First-principles data

Compound; Symmetry; Method; Result
ReRb₃Br₂F₆; C2/m; hybrid DFT (HSE06); theoretical smallest direct band-gap energy E_g,dir 1.49 eV
Rh₂NiFe; I4/mmm; DFT (r2SCAN); "unscreened plasma energy of the conduction electrons 4.06 eV; plasmonic figure of merit −ε′/ε″ at 633 nm 0.51; opaque-surface solar absorptance α_sol 26 %; fraction of daylight transmitted by a 10-nm-thick film 11 %; interband ε_2 averaged over 800–2500 nm 91"
Y6SiTe3S2; C2/m; r²SCAN+rVV10; bulk modulus 76 GPa
CuAlAsO; P4/nmm; DFT (r2SCAN); "Cu 3d orbital occupancy per atom 9.7; DOS-weighted average of E − E_F over occupied Cu 3d states -3.31 eV; Al 3p orbital occupancy per atom 0.9; DOS-weighted average of E − E_F over occupied Al 3p states -6.17 eV; As 4s orbital occupancy per atom 1.7; DOS-weighted average of E − E_F over occupied As 4s states -10.89 eV"
RhRuYSi₂; I-4m2; DFT (r2SCAN); "modulus of elasticity in shear 100 GPa; Young's modulus of elasticity 250 GPa; Poisson coefficient 0.25; calculated density 7.07 g/cm^3; bulk modulus B 164 GPa; universal anisotropy index (5G_V/G_R + K_V/K_R − 6) 0.15"
Nb₁₂O₃₃Se; C2; DFT (r2SCAN); m_e* 1.20 m_e
BaCuSb; I41md; r²SCAN+rVV10; "electron effective mass in the ab plane 0.16 m_e; electron effective mass along [001] 0.19 m_e"
LiY2Ti2O5S2; Immm; DFT (r2SCAN); "logarithmic volume derivative of the magnetic moment 2.35; bulk modulus B 136 GPa"